ωB97M-V/SMD//B3LYP-D4 run on transition state 2 along the aqueous F⁻ pathway cleaving Si-N in SiF3-NHSi(NH2)3, a cluster representing silicon nitride, 3 further explicit waters, etchant at 1 mol/L, associative path; at this point: Si-O forms finished: Si-N Wiberg bond order (bond to the leaving group) = 0.69, intrinsic atomic orbital charge on the central Si = 1.97 e, intrinsic atomic orbital charge on the leaving N = -1.18 e, Si-O Wiberg bond order (forming bond) = 0.12
HSE06 on r²SCAN geometries run on amorphous oxide of Ga and Zn in the atomic ratio 1:5, O atom (bonded to 1 Ga and 3 Zn; 3.56 Å from the defect) at an O vacancy (charge 0; the missing O was bonded to 1 Ga and 3 Zn; nearest metals Ga at 1.4 Å, Zn at 1.7 Å, Zn at 2.0 Å, Zn at 2.3 Å and Zn at 3.4 Å) (remark: such values missed their lab check; a learned potential made the glass) finished: quadrupole coupling C_Q of ¹⁷O = 2.99 MHz
RPBE//rev-vdW-DF2 run on ZrCpCl3 + AlH2 → ZrCpCl2 + AlH2Cl reaction on Al-terminated ZrAl3(110) in the D0_23 structure, all species adsorbed (remark: the barrier may be too low, as DFT didn't follow the whole path) finished: activation barrier from the separately adsorbed reactants = 0.23 eV
DFT-PBEsol run on 4-atom Sn cluster on the bare ZrN(100) surface, most stable structure located, not reacted with the substrate (remark: the same calculation in r2SCAN+rVV10 missed its lab check; the program warned about an electronic state) finished: binding energy per atom against free atoms (positive if bound) = 3.69 eV
r²SCAN+rVV10 run on GeAsSe (space group Pnna), interstitial Mn (remark: a lower state may be missing) finished: unpaired electrons (charge +2) = 5, unpaired electrons (charge +1) = 4, unpaired electrons (charge 0) = 5, unpaired electrons (charge -1) = 4, unpaired electrons (charge -3) = 4, local moment on the Mn atom (charge +2, in its PAW sphere) = 4.37 μB
HSE06 on r²SCAN geometries run on amorphous oxide of In and Zn in the atomic ratio 2:1, O atom (bonded to 4 In; 3.60 Å from the defect) at an O vacancy holding one H (charge +1; as H on metal; the missing O was bonded to 4 In; nearest metals In at 1.9 Å, In at 2.4 Å, In at 2.4 Å, In at 2.8 Å and Zn at 3.5 Å) (remark: such values missed their lab check; a learned potential made the glass) finished: quadrupole coupling C_Q of ¹⁷O = -3.05 MHz
DFT (r2SCAN) run on zinc-blende AlAs (space group F-43m, cubic), Ti substituting for Al (Ti_Al), net charge +1 e finished: Bader charge of As (mean over 4 atoms 2.5 Å from the defect's centre) = -1.74 e, Bader charge of Al (mean over 10 atoms 4.0 Å from the defect's centre) = 1.98 e, Bader charge of Al (one atom 4.1 Å from the defect's centre) = 1.99 e
DFT (r2SCAN) run on amorphous Ga2O3, O atom (neighbours Ga at 1.82 Å (which has 4 O), Ga at 1.86 Å (4 O), Ga at 2.13 Å (5 O); 3.87 Å from the defect) at an O vacancy holding one H (charge -1; as H on metal; the missing O was bonded to 3 Ga; nearest metals Ga at 1.7 Å, Ga at 1.9 Å, Ga at 2.1 Å, Ga at 3.1 Å and Ga at 3.3 Å) (remark: not checked against measurements; a learned potential made the glass; metals trap two of the electrons; includes a lasting rearrangement of the glass; without the cell's charged background, about 0.2 eV higher per unit of positive charge; with the core hole its sign may differ) finished: initial-state O 1s binding-energy shift (relative to its element's mean in the defect-free film) = 0.09 eV, initial-state O 1s binding-energy shift (relative to the same atom without the defect) = 0.36 eV
HSE06 on r²SCAN geometries run on amorphous oxide of In and Ga in the atomic ratio 3:1, O atom (bonded to 3 In and 1 Ga; 2.88 Å from the defect) at interstitial H (charge -1; as a hydroxyl; nearest metals In at 2.4 Å, Ga at 2.6 Å, In at 2.6 Å, In at 2.7 Å and In at 2.8 Å) (remark: such values missed their lab check; a learned potential made the glass; it may ionize in a larger cell; metals trap two of the electrons, and in HSE06 such forms are almost never as stable as charge +1) finished: quadrupole coupling C_Q of ¹⁷O = -2.76 MHz
G0W0@ωB97X-D3(BJ)//ωB97X-D3(BJ) run on gaseous InMe(dmp), name: (3-dimethylaminopropyl)(methyl)indium (remark: not checked against measurements) finished: binding energy of occupied level 13 (counted from the highest, with levels of like energy grouped) = 15.1 eV, binding energy of occupied level 14 (counted from the highest, with levels of like energy grouped) = 16.0 eV, binding energy of occupied level 15 (counted from the highest, with levels of like energy grouped) = 16.8 eV, binding energy of occupied level 16 (counted from the highest, with levels of like energy grouped) = 18.8 eV, binding energy of occupied level 17 (counted from the highest, with levels of like energy grouped) = 20.4 eV, binding energy of occupied level 18 (counted from the highest, with levels of like energy grouped) = 20.8 eV
DLPNO-CCSD(T)/CBS//B3LYP-D4 plus ωB97M-V/SMD solvation with no outer waters and a literature proton hydration energy run on the aqueous equilibrium C4H6O5 ⇌ C4H5O5⁻ + H⁺, ligand, in any protonation state: L-malate (remark: the same calculation in ωB97M-V/SMD missed its lab check; the method's mean absolute error on like measurements is 3.2 log units) finished: pKa at 25 °C = 5.5
DFT (r2SCAN) run on GaN (space group P6_3mc, hexagonal), Sc substituting for Ga at a mixed (a+c) threading dislocation, 1/3⟨11-23⟩(1-100) slip system, dislocation line along [0001], lowest-energy core configuration found, 1 defect per 10.4 Å of dislocation length finished: distance from Sc to its nearest atom (at the core, charge 0) = 2.09 Å, Löwdin charge of Sc (at the core, charge 0) = 1.27 e, distance of its best site from the core's centre (charge 0) = 3.1 Å, excess Voronoi volume of its best site in the clean core (charge 0) = 9.9 %
ωB97X-D3(BJ) run on gas-phase oxidative addition CuCp + SiH4 → CuH(SiH3)Cp (remark: a species has a lower, rearranged form; a species is a high-lying triplet, not what would really form) finished: Si-H distance (broken bond, in the product) = 2.79 Å, Si-H Mayer bond order (broken bond, in the product) = 0.05, Cu-Si distance (new bond in the product) = 2.35 Å, Cu-Si Mayer bond order (new bond in the product) = 0.69, Cu-H distance (new bond in the product) = 1.58 Å, Cu-H Mayer bond order (new bond in the product) = 0.76
transition-state theory on r²SCAN+rVV10 run on amorphous SiOCN (hydrogen content 11 at.%, cell composition Si40O40N18C10H14), reaction Si-C + H2S → Si-SH + H-C of one molecule with one Si-C bond, 1.98 Å bond (chosen for low TS and low product), Si attacked with 2 O, 1 N and 1 C neighbours, leaving C with 2 H and 2 Si neighbours at 97°, 109° and 140° to the bond (remark: not checked against measurements; the glass is a bond-switching model; no tunnelling or back reaction) finished: log10 of the prefactor in s⁻¹ (including the zero-point term, 25 °C) = 13.4, log10 of the rate constant in s⁻¹ (once the molecule is beside the bond, 400 °C) = 4.7, log10 of the prefactor in s⁻¹ (including the zero-point term, 400 °C) = 12.5, log10 of the rate constant in s⁻¹ (once the molecule is beside the bond, 900 °C) = 7.8, log10 of the prefactor in s⁻¹ (including the zero-point term, 900 °C) = 12.2
r²SCAN+rVV10 run on a shorted capacitor of tetragonal (P4mm) KNbO3 (001) between Ni-ended NiAl(001) electrodes, 16 cation planes thick, ending in NbO2 below and KO above, CsCl-type NiAl strained to fit the film, abrupt single-domain model, polarized toward the top interface, planes counted from the interface that the polarization points away from (remark: not checked against measurements) finished: density of states at the Fermi level in cation plane 7 = 0.0092 per eV per cation, density of states at the Fermi level in cation plane 8 = 0.00019 per eV per cation, density of states at the Fermi level in cation plane 9 = 0.014 per eV per cation, density of states at the Fermi level in cation plane 10 = 0.00028 per eV per cation, density of states at the Fermi level in cation plane 11 = 0.020 per eV per cation, density of states at the Fermi level in cation plane 12 = 0.00040 per eV per cation
r²SCAN molecular dynamics run on fluorinated α-Al2O3(1-102), with 8.2 terminal F and 8.2 bridging F per nm², recoil ejection of AlF3 from the surface, kick along the outward normal to the group AlF3 as a whole with ligands that it shared with its neighbours, which has 3 Al-O and 4 F-Al bonds to the surface and whose Al lies 1.57 Å below the highest atom, 1.22 nm² cell at 0 K, one trajectory after a recoil of 9.952 eV (remark: may be off, as the trajectory didn't conserve energy well) finished: force pulling the AlF3 back (at 12.6 fs) = 6.26 eV/Å, force pulling the AlF3 back (at 24.73 fs) = 5.36 eV/Å, force pulling the AlF3 back (at 42.53 fs) = 2.42 eV/Å, force pulling the AlF3 back (at 62.77 fs) = 1.87 eV/Å, force pulling the AlF3 back (at 89.35 fs) = 1.05 eV/Å, force pulling the AlF3 back (at 121.43 fs) = 0.43 eV/Å
DD-RSH-CAM run on ordered Hf0.5Zr0.5O2 (space group P2_1, monoclinic), Ba substituting for Zr (Ba_Zr), ordered alloy (remark: this charge state isn't settled) finished: distance from the Ba atom to its nearest neighbour, O (charge -2) = 2.31 Å, displacement of the Ba atom from the lattice site (charge -2) = 0.16 Å
DFT (r2SCAN) run on amorphous In-Ga-Zn oxide (In:Ga:Zn = 1:1:2), O atom (bonded to 2 Ga and 1 Zn; 2.54 Å from the defect) at interstitial H (charge -1; as H on metal; nearest metals Ga at 1.7 Å, In at 1.9 Å, Zn at 2.8 Å, Zn at 2.9 Å and Zn at 3.2 Å) (remark: not checked against measurements; a learned potential made the glass; usually not the lowest form at this charge; without the cell's charged background, about 0.2 eV higher per unit of positive charge; with the core hole its sign may differ) finished: initial-state O 1s binding-energy shift (relative to its element's mean in the defect-free film) = 0.07 eV, initial-state O 1s binding-energy shift (relative to the same atom without the defect) = -0.25 eV
transition-state theory with Eckart tunneling on ωB97M-V//ωB97X-D3(BJ) run on gas-phase protolysis SiH3N(CH3)2 + (CH3)2NNH2 → SiH2(N(CH3)2)(NHN(CH3)2) + H2 (remark: this method missed its lab check on rates) finished: log10 of the rate constant in cm³ molecule⁻¹ s⁻¹ (100 °C, high-pressure limit) = -35.4, log10 of the rate constant in cm³ molecule⁻¹ s⁻¹ (200 °C, high-pressure limit) = -31.5, log10 of the rate constant in cm³ molecule⁻¹ s⁻¹ (300 °C, high-pressure limit) = -28.9, log10 of the rate constant in cm³ molecule⁻¹ s⁻¹ (400 °C, high-pressure limit) = -27.0
B3LYP-D4/C-PCM run on first reaction intermediate formed when H3PO4 breaks the Si-O bond of Si(OH)2F-OSi(OH)3 (a model cluster for SiO2) in water, 6 further explicit waters, etchant at 1 mol/L, associative path; at this point: adduct finished: Si-O distance (bond to the leaving group) = 1.637 Å
r²SCAN+rVV10 run on isolated F adatom on the bare GaAs(110) surface finished: distance to the nearest Ga atom (at its lowest site) = 1.77 Å, height above the clean surface's outermost atom (at its lowest site) = 1.11 Å, Bader charge (at its lowest site) = -0.75 e, magnitude of its Hirshfeld spin moment (at its lowest site) = 0.00 μB
optB88-vdW//rev-vdW-DF2 run on reaction MoH2Cp2* → MoH2(cyclo[CCHCHCHCH])(Cp)* + H* on Mo(321) (remark: the same calculation in rev-vdW-DF2 missed its lab check; an adsorbate's ring lies on the surface, and has nearly left its metal; it probably has a faster way to split) finished: activation barrier from the adsorbed reactant = 0.57 eV
HISS run on H interstitial in amorphous In-Ge-O (In:Ge = 5:1), S5 (155-atom structural model) (remark: a learned potential made the glass; the activation energy is too high, to judge by measurements on In-Ga-Zn oxides) finished: long-range migration barrier from the deepest site (charge +1) = 1.25 eV
PBEsol on r²SCAN+rVV10 geometries run on short-circuited Mo(110)/HfO2(001)/Mo(110) capacitor with a polar Pca2_1 film, 8 cation planes thick, bcc Mo strained to fit the film, abrupt single-domain model, polarization counted from cubic fluorite, polarized from bottom to top, with one O moved from the film's outermost layer into the electrode at the top interface, one per 79 Å², neutral cell (remark: the same calculation in r2SCAN+rVV10 missed its lab check) finished: energy to move that O into the electrode = 2.42 eV
DFT (r2SCAN) run on interstitial La in amorphous La2Si2O7, net charge +2, mean of per-cell minimum-energy sites (remark: this method missed its lab check; a learned potential made the glass; charge or spin leaves the guest in some cells) finished: distance from La to its nearest atom = 2.21 Å
DFT (r2SCAN) run on amorphous oxide of Ga and Zn in the atomic ratio 1:1, 13 non-hydroxyl O atoms (those within 4 Å of the defect) at interstitial H (charge -1; as a hydroxyl; nearest metals Zn at 2.4 Å, Ga at 2.4 Å, Zn at 2.4 Å, Zn at 2.6 Å and Ga at 3.2 Å) (remark: not checked against measurements; a learned potential made the glass; metals trap two of the electrons; includes a lasting rearrangement of the glass; without the cell's charged background, about 0.2 eV higher per unit of positive charge) finished: mean initial-state O 1s binding-energy shift (relative to the same atoms without the defect) = -0.26 eV
ωB97M-V/SMD//B3LYP-D4 run on the aqueous cleavage of the Si-Si bond of SiH3-SiH3 (a cluster model of silicon) by HF2⁻, 1 further explicit water, etchant at 1 mol/L, associative path (remark: this method missed its lab check; with so few waters the barrier may be far off) finished: gas-phase electronic part of the Gibbs energy barrier at 25 °C = 7.8 kJ/mol, continuum solvation part of the Gibbs energy barrier at 25 °C = 57.9 kJ/mol, zero-point part of the Gibbs energy barrier at 25 °C = -11.3 kJ/mol, thermal enthalpy part of the Gibbs energy barrier at 25 °C = 1.7 kJ/mol, entropic (-TΔS) part of the Gibbs energy barrier at 25 °C = 39.0 kJ/mol
r²SCAN on PBEsol geometries run on Al (space group Fm-3m), Ge on Al's site at the 1/2⟨110⟩ 60° dislocation, Burgers vector 1/2⟨110⟩, line along ⟨110⟩, glide plane (111), one defect per 8.5 Å of line (remark: this method missed its lab check) finished: binding energy to the dislocation (positive if they attract) = 0.18 eV
harmonic transition-state theory on RPBE//rev-vdW-DF2 run on reaction Al(CH3)I* → AlI* + CH3* on Al/Cu-terminated η2-CuAl(001) (axes b < c < a) finished: log10 of the forward rate constant in s⁻¹ (200 °C) = 5.6, log10 of the forward rate constant in s⁻¹ (300 °C) = 6.7, log10 of the forward rate constant in s⁻¹ (400 °C) = 7.5, log10 of the backward rate constant in s⁻¹ (300 °C, per site at unit coverages) = 7.0
rev-vdW-DF2 run on the reaction Rh(C2H4)* → Rh* + C2H4* on Rh(100) (remark: an earlier saddle may be higher) finished: Rh-C distance in the transition state (breaking bond) = 3.19 Å, magnitude of the transition state's imaginary frequency (rigid slab) = 94 cm-1, net Bader charge on the adsorbate in the transition state = -0.14 e, zero-point correction to the forward barrier = -0.05 eV
binary-encounter-Bethe (BEB) theory on G0W0 levels//ωB97X-D3(BJ) run on gaseous GaCp3, name: tris(cyclopentadienyl)gallium (remark: this method missed its lab check) finished: peak total electron-impact ionization cross section = 40.4 Å²
r²SCAN+rVV10 run on Q³ α-cristobalite SiO2(101) surface (4.9 SiOH nm⁻²), band of the bend of CH bonded to two C and O (2 modes per cell) at the reacting site after the step O-HfCl3* + iPrOH → O-HfCl2(OiPr)* + HCl (earlier: HfCl4 binds at O-H and loses Cl as HCl), supercell cross-section 1.6 nm² (remark: the product may have lower forms) finished: share of the named motion in the band = 69 %